Si-O bond breaking by H3PO4(aq) in SiO2 modeled as a Si(OSiH3)2Cl-OSiH3 cluster, associative attack at 1 molar etchant, with 3 more water molecules included explicitly by ωB97M-V/SMD//B3LYP-D4 (remark: this method missed its lab check) => gas-phase electronic contribution to the activation free energy at 25 °C -62.2 kJ/mol, implicit solvation contribution to the free energy barrier at 25 °C 63.5 kJ/mol, ZPE contribution to ΔG‡ at 25 °C 5.7 kJ/mol, thermal enthalpy correction to ΔG‡ (excluding ZPE) at 25 °C -7.1 kJ/mol, contribution of the entropy of activation to ΔG‡ at 25 °C (−TΔS‡) 79.4 kJ/mol
the aqueous cleavage of the Si-O bond of Si(OSiH3)2(CH3)-OSiH3 (a cluster model of a low-k organosilicate) by water (helped by H2SO4), 3 further explicit waters, etchant at 1 mol/L, its parts already together, associative path by ωB97M-V/SMD//B3LYP-D4 (remark: this method missed its lab check) => gas-phase electronic contribution to the activation free energy at 25 °C -13.7 kJ/mol, implicit solvation contribution to the free energy barrier at 25 °C 32.9 kJ/mol, ZPE contribution to ΔG‡ at 25 °C 5.6 kJ/mol, thermal enthalpy correction to ΔG‡ (excluding ZPE) at 25 °C 0.3 kJ/mol, contribution of the entropy of activation to ΔG‡ at 25 °C (−TΔS‡) 58.3 kJ/mol
the aqueous cleavage of the Ge-O bond of Ge(OH)3-OSi(OH)3 (a cluster model of SiGe's oxide) by HF with H3O⁺, 3 further explicit waters, etchant at 1 mol/L, its parts already together, associative path by ωB97M-V/SMD//B3LYP-D4 (remark: this method missed its lab check) => gas-phase electronic contribution to the activation free energy at 25 °C -144.6 kJ/mol, implicit solvation contribution to the free energy barrier at 25 °C 98.8 kJ/mol, ZPE contribution to ΔG‡ at 25 °C 15.0 kJ/mol, thermal enthalpy correction to ΔG‡ (excluding ZPE) at 25 °C -3.5 kJ/mol, contribution of the entropy of activation to ΔG‡ at 25 °C (−TΔS‡) 65.0 kJ/mol
the aqueous cleavage of the Si-Cl bond of Si(SiH3)3-Cl (a cluster model of silicon after a halogen's etch) by water (helped by HF), 3 further explicit waters, etchant at 1 mol/L, associative path by ωB97M-V/SMD//B3LYP-D4 (remark: this method missed its lab check; the vibrations don't confirm a saddle) => gas-phase electronic contribution to the activation free energy at 25 °C -8.9 kJ/mol, implicit solvation contribution to the free energy barrier at 25 °C -16.2 kJ/mol, ZPE contribution to ΔG‡ at 25 °C 7.6 kJ/mol, thermal enthalpy correction to ΔG‡ (excluding ZPE) at 25 °C 2.3 kJ/mol, contribution of the entropy of activation to ΔG‡ at 25 °C (−TΔS‡) 49.8 kJ/mol
the aqueous cleavage of the Si-Si bond of Si(SiH3)(OH)2-SiH3 (a cluster model of silicon) by OH⁻, 3 further explicit waters, etchant at 1 mol/L, associative path by ωB97M-V/SMD//B3LYP-D4 (remark: this method missed its lab check) => gas-phase electronic contribution to the activation free energy at 25 °C 38.7 kJ/mol, implicit solvation contribution to the free energy barrier at 25 °C 1.0 kJ/mol, ZPE contribution to ΔG‡ at 25 °C -1.2 kJ/mol, thermal enthalpy correction to ΔG‡ (excluding ZPE) at 25 °C -3.5 kJ/mol, contribution of the entropy of activation to ΔG‡ at 25 °C (−TΔS‡) 9.3 kJ/mol
aqueous oxidation of the Si-C bond of Si(OH)3-CH2SiH3 (a cluster model of SiC or SiCO) by HO2⁻, reactants plus 3 explicit H2O, etchant conc. 1 M, multistep oxidative route by ωB97M-V/SMD//B3LYP-D4 (remark: this method missed its lab check; probably too high, as this functional overestimates saddles with a long O-O bond) => gas-phase electronic contribution to the activation free energy at 25 °C 108.2 kJ/mol, implicit solvation contribution to the free energy barrier at 25 °C 13.3 kJ/mol, ZPE contribution to ΔG‡ at 25 °C -2.5 kJ/mol, thermal enthalpy correction to ΔG‡ (excluding ZPE) at 25 °C -3.0 kJ/mol, contribution of the entropy of activation to ΔG‡ at 25 °C (−TΔS‡) 9.3 kJ/mol
the aqueous cleavage of the Si-O bond of Si(CH3)-O at a corner of the cage Si4O6, whose other corners bear H (a cluster model of a low-k organosilicate) by water (helped by H3PO4), 3 further explicit waters, etchant at 1 mol/L, direct path with no adduct by ωB97M-V/SMD//B3LYP-D4 (remark: this method missed its lab check) => gas-phase electronic contribution to the activation free energy at 25 °C -5.0 kJ/mol, implicit solvation contribution to the free energy barrier at 25 °C 25.3 kJ/mol, ZPE contribution to ΔG‡ at 25 °C -1.9 kJ/mol, thermal enthalpy correction to ΔG‡ (excluding ZPE) at 25 °C -0.2 kJ/mol, contribution of the entropy of activation to ΔG‡ at 25 °C (−TΔS‡) 58.3 kJ/mol
Si(NH2)3-N(SiH3)2 + NH4⁺/HF2⁻ reaction in water (Si–N cleavage, silicon nitride cluster model), microsolvated by 3 additional H2O, c(preassociated etchant) = 1 mol/L, associative path by ωB97M-V/SMD//B3LYP-D4 (remark: this method missed its lab check; probably overstates the barrier, as another protonated group would leave first; a lower path may exist; ωB97M-V's Si-N barriers are far below those from measured etch rates) => gas-phase electronic contribution to the activation free energy at 25 °C 115.6 kJ/mol, implicit solvation contribution to the free energy barrier at 25 °C 4.4 kJ/mol, ZPE contribution to ΔG‡ at 25 °C -13.9 kJ/mol, thermal enthalpy correction to ΔG‡ (excluding ZPE) at 25 °C 0.8 kJ/mol, contribution of the entropy of activation to ΔG‡ at 25 °C (−TΔS‡) -3.8 kJ/mol
aqueous-phase silicon–nitrogen bond hydrolysis assisted by NH3 in silicon nitride modeled as the Si(NH2)2(OH)-NHSiH3 cluster, associative attack at 1 molar etchant, with 3 more water molecules included explicitly by ωB97M-V/SMD//B3LYP-D4 (remark: this method missed its lab check; ωB97M-V's Si-N barriers are far below those from measured etch rates) => gas-phase electronic contribution to the activation free energy at 25 °C -3.8 kJ/mol, implicit solvation contribution to the free energy barrier at 25 °C -9.5 kJ/mol, ZPE contribution to ΔG‡ at 25 °C 10.1 kJ/mol, thermal enthalpy correction to ΔG‡ (excluding ZPE) at 25 °C -5.8 kJ/mol, contribution of the entropy of activation to ΔG‡ at 25 °C (−TΔS‡) 66.4 kJ/mol
aqueous cleavage of the Si-O bond of Si(OCH3)2(CH2OC(O)(CH2CH2CH3))-OCH3 by OH⁻, associative attack at 1 molar etchant, with 3 more water molecules included explicitly by ωB97M-V/SMD//B3LYP-D4 (remark: this method missed its lab check) => gas-phase electronic contribution to the activation free energy at 25 °C -51.9 kJ/mol, implicit solvation contribution to the free energy barrier at 25 °C 28.7 kJ/mol, ZPE contribution to ΔG‡ at 25 °C 15.3 kJ/mol, thermal enthalpy correction to ΔG‡ (excluding ZPE) at 25 °C -6.7 kJ/mol, contribution of the entropy of activation to ΔG‡ at 25 °C (−TΔS‡) 73.3 kJ/mol
Hf-O bond breaking by HBr(aq) in HfO2 modeled as a Hf(OH)3-OHf(OH)3 cluster, route starting with metal binding of the new group, in 1 M pre-associated etchant with 3 extra explicit solvent waters by ωB97M-V/SMD//B3LYP-D4 (remark: this method missed its lab check; the metal has fewer neighbors than in many solids, so may react far more easily than its film; the metal may hold too few waters; ωB97M-V's barriers on metals are below measured ones; forms with a further bridge, which can be much lower, were left out) => gas-phase electronic contribution to the activation free energy at 25 °C 79.5 kJ/mol, implicit solvation contribution to the free energy barrier at 25 °C -19.3 kJ/mol, ZPE contribution to ΔG‡ at 25 °C -2.7 kJ/mol, thermal enthalpy correction to ΔG‡ (excluding ZPE) at 25 °C -2.2 kJ/mol, contribution of the entropy of activation to ΔG‡ at 25 °C (−TΔS‡) 3.5 kJ/mol
the aqueous cleavage of the Si-N bond of Si(NHSiH3)(OH)2-NHSiH3 (a cluster model of silicon nitride) by HF with H3O⁺, 3 further explicit waters, etchant at 1 mol/L, its parts already together, associative path by ωB97M-V/SMD//B3LYP-D4 (remark: this method missed its lab check; rough, as its top isn't a saddle; ωB97M-V's Si-N barriers are far below those from measured etch rates) => gas-phase electronic contribution to the activation free energy at 25 °C 83.1 kJ/mol, implicit solvation contribution to the free energy barrier at 25 °C -30.3 kJ/mol, ZPE contribution to ΔG‡ at 25 °C -12.9 kJ/mol, thermal enthalpy correction to ΔG‡ (excluding ZPE) at 25 °C 0.8 kJ/mol, contribution of the entropy of activation to ΔG‡ at 25 °C (−TΔS‡) -3.1 kJ/mol
water-induced Si–O bond scission in the SiGe-oxide model cluster Si(OH)3-OGe(OH)3 in aqueous media, 3 additional explicit water molecules, pure water, associative mechanism by ωB97M-V/SMD//B3LYP-D4 (remark: this method missed its lab check) => gas-phase electronic contribution to the activation free energy at 25 °C -9.2 kJ/mol, implicit solvation contribution to the free energy barrier at 25 °C 22.8 kJ/mol, ZPE contribution to ΔG‡ at 25 °C 8.6 kJ/mol, thermal enthalpy correction to ΔG‡ (excluding ZPE) at 25 °C -9.3 kJ/mol, contribution of the entropy of activation to ΔG‡ at 25 °C (−TΔS‡) 66.7 kJ/mol
Ge–Si oxidation by HO2⁻(aq) in SiGe modeled as the Ge(SiH3)F2-SiH3 cluster, reactants plus 3 explicit H2O, etchant conc. 1 M, multistep oxidative route by ωB97M-V/SMD//B3LYP-D4 (remark: this method missed its lab check; ωB97M-V's barriers for Ge and SiGe are far above those from measured etch rates) => gas-phase electronic contribution to the activation free energy at 25 °C 44.7 kJ/mol, implicit solvation contribution to the free energy barrier at 25 °C 19.2 kJ/mol, ZPE contribution to ΔG‡ at 25 °C -2.9 kJ/mol, thermal enthalpy correction to ΔG‡ (excluding ZPE) at 25 °C -1.5 kJ/mol, contribution of the entropy of activation to ΔG‡ at 25 °C (−TΔS‡) 3.3 kJ/mol
neutral aqueous hydrolysis of Sn(OH)3–OSn(OH)3 (a cluster mimicking SnO2) at the Sn–O bond, 1 further explicit water, in pure water, hydrolysis by ωB97M-V/SMD//B3LYP-D4 (remark: this method missed its lab check; the metal has fewer neighbors than in many solids, so may react far more easily than its film; the metal may hold too few waters; ωB97M-V's barriers on metals are below measured ones; forms with a further bridge, which can be much lower, were left out) => gas-phase electronic contribution to the activation free energy at 25 °C 34.8 kJ/mol, implicit solvation contribution to the free energy barrier at 25 °C -3.7 kJ/mol, ZPE contribution to ΔG‡ at 25 °C 0.5 kJ/mol, thermal enthalpy correction to ΔG‡ (excluding ZPE) at 25 °C -1.5 kJ/mol, contribution of the entropy of activation to ΔG‡ at 25 °C (−TΔS‡) 1.8 kJ/mol
HF-induced splitting of the Si–N bond in a water-solvated silicon nitride cluster (Si(NHSiH3)2F-NHSiH3), associative attack at 1 molar etchant, with 3 more water molecules included explicitly by ωB97M-V/SMD//B3LYP-D4 (remark: this method missed its lab check; ωB97M-V's Si-N barriers are far below those from measured etch rates) => gas-phase electronic contribution to the activation free energy at 25 °C -12.6 kJ/mol, implicit solvation contribution to the free energy barrier at 25 °C 4.1 kJ/mol, ZPE contribution to ΔG‡ at 25 °C 3.3 kJ/mol, thermal enthalpy correction to ΔG‡ (excluding ZPE) at 25 °C -0.7 kJ/mol, contribution of the entropy of activation to ΔG‡ at 25 °C (−TΔS‡) 53.9 kJ/mol
the aqueous oxidation of the Si-H bond of Si(OSiH3)(SiH3)(OH)-H (a cluster model of silicon with oxygen) by peracetic acid, 3 further explicit waters, etchant at 1 mol/L, multistep oxidation by ωB97M-V/SMD//B3LYP-D4 (remark: this method missed its lab check) => gas-phase electronic contribution to the activation free energy at 25 °C 24.0 kJ/mol, implicit solvation contribution to the free energy barrier at 25 °C 9.7 kJ/mol, ZPE contribution to ΔG‡ at 25 °C 3.5 kJ/mol, thermal enthalpy correction to ΔG‡ (excluding ZPE) at 25 °C -3.4 kJ/mol, contribution of the entropy of activation to ΔG‡ at 25 °C (−TΔS‡) 62.6 kJ/mol
Si-H bond oxidation by HO2⁻ in water (Si cluster model Si(SiH3)2F-H), reactants plus 3 explicit H2O, etchant conc. 1 M, multistep oxidative route by ωB97M-V/SMD//B3LYP-D4 (remark: this method missed its lab check; probably too high, as this functional overestimates saddles with a long O-O bond) => gas-phase electronic contribution to the activation free energy at 25 °C 70.4 kJ/mol, implicit solvation contribution to the free energy barrier at 25 °C 7.6 kJ/mol, ZPE contribution to ΔG‡ at 25 °C -9.2 kJ/mol, thermal enthalpy correction to ΔG‡ (excluding ZPE) at 25 °C -0.1 kJ/mol, contribution of the entropy of activation to ΔG‡ at 25 °C (−TΔS‡) 0.0 kJ/mol
Si-F bond breaking in Si(OH)3-F (etch species: OH⁻, solvent: water), associative attack at 1 molar etchant, with 3 more water molecules included explicitly by ωB97M-V/SMD//B3LYP-D4 (remark: this method missed its lab check) => gas-phase electronic contribution to the activation free energy at 25 °C 52.9 kJ/mol, implicit solvation contribution to the free energy barrier at 25 °C -8.3 kJ/mol, ZPE contribution to ΔG‡ at 25 °C -3.5 kJ/mol, thermal enthalpy correction to ΔG‡ (excluding ZPE) at 25 °C -4.5 kJ/mol, contribution of the entropy of activation to ΔG‡ at 25 °C (−TΔS‡) 11.3 kJ/mol
breaking of the Si-O bond in a cluster model of SiGe oxide, Si(OH)3-OGe(OH)3, on reaction with HF in the aqueous phase, associative attack at 1 molar etchant, with 3 more water molecules included explicitly by ωB97M-V/SMD//B3LYP-D4 (remark: this method missed its lab check) => gas-phase electronic contribution to the activation free energy at 25 °C -44.7 kJ/mol, implicit solvation contribution to the free energy barrier at 25 °C 23.4 kJ/mol, ZPE contribution to ΔG‡ at 25 °C 11.9 kJ/mol, thermal enthalpy correction to ΔG‡ (excluding ZPE) at 25 °C -3.6 kJ/mol, contribution of the entropy of activation to ΔG‡ at 25 °C (−TΔS‡) 60.9 kJ/mol
the aqueous cleavage of the Si-N bond of Si(NH2)2(OH)-NHSiH3 (a cluster model of silicon nitride) by water (helped by NH4⁺), 3 further explicit waters, etchant at 1 mol/L, associative path by ωB97M-V/SMD//B3LYP-D4 (remark: this method missed its lab check; ωB97M-V's Si-N barriers are far below those from measured etch rates) => gas-phase electronic contribution to the activation free energy at 25 °C -60.6 kJ/mol, implicit solvation contribution to the free energy barrier at 25 °C 46.7 kJ/mol, ZPE contribution to ΔG‡ at 25 °C 8.3 kJ/mol, thermal enthalpy correction to ΔG‡ (excluding ZPE) at 25 °C 1.1 kJ/mol, contribution of the entropy of activation to ΔG‡ at 25 °C (−TΔS‡) 48.1 kJ/mol
Si–O bond cleavage in Si(OH)3-OSiH3 (a cluster model of SiO2) by H2F3⁻ in aqueous solution, associative attack at 1 molar etchant, with 3 more water molecules included explicitly by ωB97M-V/SMD//B3LYP-D4 (remark: this method missed its lab check) => gas-phase electronic contribution to the activation free energy at 25 °C -88.4 kJ/mol, implicit solvation contribution to the free energy barrier at 25 °C 63.5 kJ/mol, ZPE contribution to ΔG‡ at 25 °C 13.6 kJ/mol, thermal enthalpy correction to ΔG‡ (excluding ZPE) at 25 °C -1.0 kJ/mol, contribution of the entropy of activation to ΔG‡ at 25 °C (−TΔS‡) 58.1 kJ/mol
the aqueous cleavage of the Si-O bond of Si(OSiH3)2(SiH3)-OSiH3 (a cluster model of silicon's native oxide) by HF with H3O⁺, 3 further explicit waters, etchant at 1 mol/L, its parts already together, associative path by ωB97M-V/SMD//B3LYP-D4 (remark: this method missed its lab check) => gas-phase electronic contribution to the activation free energy at 25 °C -7.3 kJ/mol, implicit solvation contribution to the free energy barrier at 25 °C 0.7 kJ/mol, ZPE contribution to ΔG‡ at 25 °C 8.3 kJ/mol, thermal enthalpy correction to ΔG‡ (excluding ZPE) at 25 °C -1.2 kJ/mol, contribution of the entropy of activation to ΔG‡ at 25 °C (−TΔS‡) 62.3 kJ/mol
Si-Si bond cleavage by aqueous HF in the SiH2(OH)-Si(SiH3)(GeH3)2 cluster model of SiGe, associative attack at 1 molar etchant, with 3 more water molecules included explicitly by ωB97M-V/SMD//B3LYP-D4 (remark: this method missed its lab check) => gas-phase electronic contribution to the activation free energy at 25 °C 33.9 kJ/mol, implicit solvation contribution to the free energy barrier at 25 °C -35.0 kJ/mol, ZPE contribution to ΔG‡ at 25 °C 8.7 kJ/mol, thermal enthalpy correction to ΔG‡ (excluding ZPE) at 25 °C -0.7 kJ/mol, contribution of the entropy of activation to ΔG‡ at 25 °C (−TΔS‡) 52.6 kJ/mol
the aqueous cleavage of the Si-C bond of SiF-CH2 at a corner of the cage Si4(CH2)6, whose other corners bear H (a cluster model of SiC) by acid hydrolysis with H3O⁺, 3 further explicit waters, etchant at 1 mol/L, direct path with no adduct by ωB97M-V/SMD//B3LYP-D4 (remark: this method missed its lab check; probably too high, as the hydronium must stay beside the bond) => gas-phase electronic contribution to the activation free energy at 25 °C 68.2 kJ/mol, implicit solvation contribution to the free energy barrier at 25 °C 65.6 kJ/mol, ZPE contribution to ΔG‡ at 25 °C -2.0 kJ/mol, thermal enthalpy correction to ΔG‡ (excluding ZPE) at 25 °C 5.6 kJ/mol, contribution of the entropy of activation to ΔG‡ at 25 °C (−TΔS‡) 41.5 kJ/mol
aqueous cleavage of the Si-O bond of Si(C3H7)(OH)2-OSiH3 (a cluster model of a low-k film or a silane's monolayer) by water (helped by H3PO4), associative attack at 1 molar etchant, with 3 more water molecules included explicitly by ωB97M-V/SMD//B3LYP-D4 (remark: this method missed its lab check) => gas-phase electronic contribution to the activation free energy at 25 °C -3.3 kJ/mol, implicit solvation contribution to the free energy barrier at 25 °C 31.4 kJ/mol, ZPE contribution to ΔG‡ at 25 °C 4.7 kJ/mol, thermal enthalpy correction to ΔG‡ (excluding ZPE) at 25 °C -2.3 kJ/mol, contribution of the entropy of activation to ΔG‡ at 25 °C (−TΔS‡) 62.0 kJ/mol
reaction of the F⁻ anion with GeH3–SiH3 (model compound for SiGe) that cleaves the Ge–Si linkage in water, reactants plus 3 explicit H2O, etchant conc. 1 M, direct non-adduct route by ωB97M-V/SMD//B3LYP-D4 (remark: this method missed its lab check; ωB97M-V's barriers for Ge and SiGe are far above those from measured etch rates) => gas-phase electronic contribution to the activation free energy at 25 °C 54.6 kJ/mol, implicit solvation contribution to the free energy barrier at 25 °C 62.0 kJ/mol, ZPE contribution to ΔG‡ at 25 °C -5.2 kJ/mol, thermal enthalpy correction to ΔG‡ (excluding ZPE) at 25 °C -1.0 kJ/mol, contribution of the entropy of activation to ΔG‡ at 25 °C (−TΔS‡) 52.0 kJ/mol
reaction in water of the H2PO4⁻ anion with the silicon nitride model compound Si(OH)3-NHSiH3 to break the Si–N bond, associative attack at 1 molar etchant, with 3 more water molecules included explicitly by ωB97M-V/SMD//B3LYP-D4 (remark: this method missed its lab check; ωB97M-V's Si-N barriers are far below those from measured etch rates) => gas-phase electronic contribution to the activation free energy at 25 °C -57.9 kJ/mol, implicit solvation contribution to the free energy barrier at 25 °C 51.3 kJ/mol, ZPE contribution to ΔG‡ at 25 °C 12.0 kJ/mol, thermal enthalpy correction to ΔG‡ (excluding ZPE) at 25 °C -2.0 kJ/mol, contribution of the entropy of activation to ΔG‡ at 25 °C (−TΔS‡) 57.5 kJ/mol
aqueous cleavage of the Hf-O bond of HfF3-OSi(OH)3 (a cluster model of a silicate of Hf) by acid hydrolysis with H3O⁺, 3 additional explicit water molecules, 1 M etchant, hydrolysis by ωB97M-V/SMD//B3LYP-D4 (remark: this method missed its lab check; the metal has fewer neighbors than in many solids, so may react far more easily than its film; the metal may hold too few waters; ωB97M-V's barriers on metals are below measured ones; forms with a further bridge, which can be much lower, were left out) => gas-phase electronic contribution to the activation free energy at 25 °C 49.4 kJ/mol, implicit solvation contribution to the free energy barrier at 25 °C -26.3 kJ/mol, ZPE contribution to ΔG‡ at 25 °C 1.1 kJ/mol, thermal enthalpy correction to ΔG‡ (excluding ZPE) at 25 °C -2.6 kJ/mol, contribution of the entropy of activation to ΔG‡ at 25 °C (−TΔS‡) 6.7 kJ/mol
aqueous cleavage of the Si-O bond of SiF3-OSiH3 (a cluster model of SiO2) by water (helped by NH4⁺), associative attack at 1 molar etchant, with 3 more water molecules included explicitly by ωB97M-V/SMD//B3LYP-D4 (remark: this method missed its lab check) => gas-phase electronic contribution to the activation free energy at 25 °C 56.4 kJ/mol, implicit solvation contribution to the free energy barrier at 25 °C -82.6 kJ/mol, ZPE contribution to ΔG‡ at 25 °C 7.1 kJ/mol, thermal enthalpy correction to ΔG‡ (excluding ZPE) at 25 °C -6.0 kJ/mol, contribution of the entropy of activation to ΔG‡ at 25 °C (−TΔS‡) 67.0 kJ/mol
Si-Ge bond oxidation in an aqueous medium with H2O2 as the oxidizing agent (SiGe represented by a SiH(GeH3)2-GeH3 cluster), concerted oxidation with 3 additional explicit waters, etchant concentration 1 mol L⁻¹ by ωB97M-V/SMD//B3LYP-D4 (remark: this method missed its lab check; ωB97M-V's barriers for Ge and SiGe are far above those from measured etch rates) => gas-phase electronic contribution to the activation free energy at 25 °C 65.8 kJ/mol, implicit solvation contribution to the free energy barrier at 25 °C 30.4 kJ/mol, ZPE contribution to ΔG‡ at 25 °C -3.3 kJ/mol, thermal enthalpy correction to ΔG‡ (excluding ZPE) at 25 °C -0.3 kJ/mol, contribution of the entropy of activation to ΔG‡ at 25 °C (−TΔS‡) 53.5 kJ/mol
the aqueous cleavage of the Ga-P bond of Ga(OH)2(H2O)-PH2 (a cluster model of GaP) by HF, 2 further explicit waters, etchant at 1 mol/L, a path on which the metal first binds the new group by ωB97M-V/SMD//B3LYP-D4 (remark: this method missed its lab check; the metal has fewer neighbors than in many solids, so may react far more easily than its film; the metal may hold too few waters; ωB97M-V's barriers on metals are below measured ones) => gas-phase electronic contribution to the activation free energy at 25 °C 88.5 kJ/mol, implicit solvation contribution to the free energy barrier at 25 °C -8.3 kJ/mol, ZPE contribution to ΔG‡ at 25 °C -12.2 kJ/mol, thermal enthalpy correction to ΔG‡ (excluding ZPE) at 25 °C -2.2 kJ/mol, contribution of the entropy of activation to ΔG‡ at 25 °C (−TΔS‡) 4.6 kJ/mol